1. Ta2NbC3 in R32: DFT (PBE) (remark: doubtful: it includes the strain energy of another functional's geometry) energy of mixing from NbC and TaC in the P-6m2 structure -0.867 meV/atom